When Si$_{2}$Cl$_{6}$ on clean NiSi(010) (Pnma setting, b the shortest axis) (coverage 0.89 per nm², reacted: split into Si2Cl4 (on Ni and Si) and 2 × Cl (on Si), 2 Si-Cl bonds opened) is calculated with r2SCAN+rVV10 (remark: not checked against measurements; the thin slab distorts; the surface is metastable, as it has a lower form; other products may be lower), the energy of reactive adsorption from the gas phase, negative for exothermic adsorption is -2.79 eV.
We ran scalar-relativistic Hartree-Fock on an isolated pair of neutral Hf and Re atoms (lowest electronic state found, spin-unrestricted) (remark: unlike r2SCAN's) and found that its N$_{α}$ − N$_{β}$ at R = 0.45 Å is 3, its N$_{α}$ − N$_{β}$ at R = 0.5 Å is 3 and its N$_{α}$ − N$_{β}$ at R = 2 Å is 3.
We ran scalar-relativistic r2SCAN on an isolated neutral Fe–Au atom pair (energetically most favorable electronic state identified) and found that its splitting between the two lowest-energy electron configurations found (R = 2 Å) is 0.32 eV and its splitting between the two lowest-energy electron configurations found (R = 2.2 Å) is 0.28 eV.
When the reaction [C5H7O2]* + MoO2Cl2 → Cl* + [C5H7O2]MoO2Cl* at a full inhibitor layer of acetylacetone (enol) (bound by Hacac + OH* → C5H7O2* + H2O; 3.6 per nm²) on amorphous Al$_{2}$O$_{3}$ with 7.2 OH/nm² (10 Pa gas pressure, 1.11 nm² cell) is calculated with transition-state theory on rev-vdW-DF2//r2SCAN+rVV10 (remark: not checked against measurements; from a constrained structure, not a true saddle; one patch of a glass that a learned potential made; the slab has a lower form; with estimated vibrations), the log10 of the first-order rate constant for reaction of the adsorbed species, in s⁻¹, at 400 °C is 3.0.
When yttrium monosilicide (space group Cmcm) (Si-rich by 0.2 at.%) is calculated with r2SCAN + dilute-defect thermodynamics (remark: this method missed its lab check on diffusion in compounds; a lower path may exist), the apparent c-axis diffusion activation energy at 300 °C, Si antisite–vacancy complex mechanism, formation plus migration is 2.00 eV, the effective diffusion activation energy parallel to c at 300 °C, divacancy mechanism, including formation and migration terms is 4.91 eV and the c-axis effective activation energy for diffusion mediated by Si interstitials at 300 °C, E$_{f}$ + E$_{m}$ is 2.62 eV.
We ran ωB97X-D3(BJ) on gaseous SiHFBr⁺ (singlet, cation of: bromofluorosilyl radical) and found that its silicon–hydrogen distance is 1.461 Å, its silicon–fluorine distance is 1.543 Å, its silicon–bromine distance is 2.079 Å, its angle subtended at Si by Br and F is 119 deg, its angle subtended at Si by Br and H is 125 deg and its angle subtended at Si by F and H is 116 deg.
We ran PBE0-D3(BJ) on r2SCAN+rVV10 geometries on the reaction Si-N + NH3 → Si-NH2 + H-N of one molecule with one Si-N bond in glassy Si$_{3}$N$_{4}$ (for cleavage of one 1.8 Å bond selected for a low transition-state energy, where the attacked Si has 4 N neighbors and the departing N has 3 Si neighbors, with angles of 114° and 115° to the bond at that N) (remark: a learned potential made the glass) and found that its theoretical zone-center band gap of the bare supercell before adding the molecule is 4.89 eV and its theoretical Γ-point electronic gap of the cell in the initial state (molecule in place, not yet reacted) is 5.05 eV.
When an O atom (bonded to 1 In, 1 Ga and 1 Zn; 3.84 Å from the defect) at interstitial H (charge -1; as H on metal; nearest metals In at 1.8 Å, Zn at 2.2 Å, Zn at 2.9 Å, Zn at 2.9 Å and Ga at 3.1 Å) in non-crystalline In–Ga–Zn oxide with [In]:[Ga]:[Zn] = 1:3:2 is calculated with r²SCAN (remark: such values missed their lab check; a learned potential made the glass; usually not the lowest form at this charge; includes a lasting rearrangement of the glass), the nuclear quadrupole coupling constant C_Q of ¹⁷O is 4.23 MHz and the η$_{Q}$ is 0.51.
When single Ti atom on freestanding pristine monolayer 1H-MoSe$_{2}$ (adsorption geometry, 81-atom sheet under periodic boundary conditions) is calculated with r2SCAN+rVV10, the highest occupied molecular orbital (HOMO) energy with respect to the vacuum on the atom's side of the sheet is -3.93 eV and the LUMO energy relative to the vacuum level on the atom's side is -3.65 eV.
We ran r2SCAN+rVV10 on α-PbO2-type TiO2 with 2 Nd for Ti and 1 O vacancy in 12 formula units (lowest arrangement found, stress-free) (remark: this method missed its lab check; the rutile cell is partly reconstructed; the rutile cell can't hold a distortion that may lower it; the α-PbO2-type cell is partly reconstructed; these methods wrongly put other TiO2 phases below rutile; the α-PbO2-type cell's phonons weren't tested) and found that its energy difference ΔE relative to the rutile structure is -95.9 meV per formula unit.
We ran r2SCAN+rVV10 on CF$_{4}$/Si(111):CH$_{3}$, with each top-layer Si bonded to a single CH$_{3}$ (molecular adsorption, coverage 0.87 nm⁻²) (remark: not checked against measurements) and found that its adsorption energy, negative when adsorption is favourable is -0.16 eV.
We ran rev-vdW-DF2 on adsorbed Ta(HF)NF$_{4}$ on ε-TaN(10$\bar{1}$1) (N termination) (remark: some starts fell apart, so it may be short-lived) and found that its shortest bond from adsorbate Ta to surface Ta is 3.44 Å, its shortest F-Ta distance (adsorbate F, surface Ta) is 2.09 Å, its shortest N-Ta distance (adsorbate N, surface Ta) is 2.10 Å, its maximum Ta–F bond distance in the adsorbate is 2.54 Å, its d(F–H) in the adsorbate is 0.94 Å and its d(Ta–N) in the adsorbate is 1.87 Å.
We ran HISS on V$_{O}$ in sinoite (disilicon dinitride oxide) (M$_{tot}$ = 0 μ_B at q = +2, M$_{tot}$ = 1 μ_B at q = +1) (remark: one charge is never the lowest (negative U); such barriers missed their lab check, and real ones can be far lower) and found that its Marcus barrier height for electron trapping at the defect with charge +2 is 0.91 eV, its classical activation energy for hole capture at charge +1, from the CC diagram is 0.00 eV and its activation barrier for capture of a hole at charge +1, Marcus model is 0.00 eV.
We ran rev-vdW-DF2 on single Mg atom on freestanding pristine monolayer 1H-NbS$_{2}$ (adsorption geometry, 48-atom sheet under periodic boundary conditions) and found that its adatom-side work function is 5.24 eV.
When the (Cl$_{C}$ + N$_{C}$) complex in 4H-silicon carbide (4H polytype, charge 0, C1 symmetry, atom: the defect's N, with 3 Si as neighbours) is calculated with RPBE at r2SCAN's lattice (remark: the structure may be metastable in r2SCAN), the Einstein wavenumber ν̃_E in the stiffest direction with the remaining atoms held fixed is 780 cm-1.
When the reaction PH3(g) → PH2* + H* (dissociative adsorption) at the two atoms of one dimer (bare Si and bare Si) on clean Si(001)-(2×1) with one Ga atom in the nearest equivalent top-layer site not bonded to the reaction site (surface cell area 2.36 nm²) is calculated with RPBE//r2SCAN+rVV10 (remark: r2SCAN+rVV10 missed its lab check on barriers; the adsorbed state is at another site), the activation barrier relative to the adsorbed state is 0.73 eV.
We ran r2SCAN+rVV10 on tBuNH2 adsorbed on bare Ir(111) (coverage 0.98 per nm², intact) and found that its adsorbate net charge from Bader analysis is 0.22 e and its change in surface work function due to the adsorbate is -1.47 eV.
When ZnO (space group P63mc) (wurtzite structure, in tension along [0001], other stresses relaxed) is calculated with r²SCAN, the d(Zn–O) of the most stretched bond at tensile strain ε = 20% is 3.104 Å.
When an MFM capacitor at V = 0 (film: Pca21 Hf$_{0.5}$Zr$_{0.5}$O$_{2}$ (001), both electrodes: Mo (110)) (8 cation planes thick, ordered alloy, bcc Mo strained to fit the film, abrupt single-domain model, polarization counted from cubic fluorite, with W in place of all the outermost cations and 1 O added for each outermost cation at its top interface, polarized toward the top interface) is calculated with r2SCAN+rVV10 (remark: the same calculation in HSE06 missed its lab check), the electron SBH at the interface on the tail side of the polarization vector is 1.67 eV, the Schottky barrier for electrons Φ$_{Bn}$ (P toward the contact) is 1.42 eV, the hole barrier height for polarization directed away from the interface is 2.94 eV and the p-type Schottky barrier with polarisation pointing towards the interface is 3.20 eV.
We ran a collision-limit estimate on ωB97M(2)//PBE0-D3(BJ) on the gas-phase reaction SiI(OMe)3 → SiI(OMe)2 + OMe (remark: not checked against measurements) and found that its upper-bound log10 k(p→∞) at 200 °C, with k in s⁻¹ is -35.4, its upper-bound log10 k(p→∞) at 300 °C, with k in s⁻¹ is -25.8 and its upper-bound log10 k(p→∞) at 400 °C, with k in s⁻¹ is -19.0.
We ran r2SCAN+rVV10 on the reaction H* + H* → H2(g) (recombinative desorption) at facing atoms of two dimer rows (Ge-H and Ge-H) on hydrogen-passivated silicon (001) surface with 2×1 periodicity (surface cell area 2.36 nm²) (remark: not checked against measurements; the path was followed in a higher electronic state) and found that its pre-desorption reaction energy (to adsorbed products) is 1.73 eV and its energy needed to release the adsorbed product into the gas phase is 0.04 eV.
When a near-interface Si DB (back bonds to 2 Si + 1 Ge) in nitrided SiO$_{2}$/strained Si$_{0.75}$Ge$_{0.25}$(110) (lattice-matched to Si) (0.6 Å into the Si0.75Ge0.25 from interface 1, total charge 0, reaction: Si• + H2 → Si-H + H) is calculated with LC-ωPBE (remark: one path at one site in one model; the released atom ends up bonded, not free; an end point may not be fully relaxed; the path dips below its end; the same calculation in HSE06 missed its lab check), the energy difference between final and initial states, E$_{f}$ − E$_{i}$ is 0.41 eV.
When the gas-phase reaction CdMe2 + NH3 → CdMe(NH2) + CH4 is calculated with PBE0-D3(BJ) (remark: a structure keeps a stray imaginary mode), the magnitude of the imaginary frequency at the transition state is 1523 cm-1, the N···H separation in the TS structure for the bond undergoing scission is 1.282 Å, the Cd···C separation in the TS structure for the bond undergoing scission is 2.530 Å, the R$_{TS}$(C-H) for bond formation is 1.459 Å and the R$_{TS}$(Cd-N) for bond formation is 2.197 Å.
When an ordered monolayer of the thiol C12H26S (R-SH → RS* + H*, R = dodecyl, H* on a surface anion) on bare rutile SnO2(110) (molecular coverage 4.66 nm⁻², 2 per periodic cell) is calculated with rev-vdW-DF2 (remark: this kind of calculation missed its lab check; sensitive to the slab's thickness; the slab's gap closes, so charge may pass between its sides), the film thickness from the topmost atom of the uncoated substrate to the topmost atom of the monolayer, ignoring hydrogen is 13.6 Å.